First-principles data

| compound | symmetry | system | method | result |
|---|---|---|---|---|
| cubic Sr₂AgAs | Fm-3m | - | r2SCAN | V/N 28.1 Å^3/atom |
| orthorhombic AuSn₂ | Pnnm | +4.5% isotropic strain within the (010) plane | r2SCAN | maximum first-shell bond length around gold 2.768 Å; (010) out-of-plane strain -6.024 % |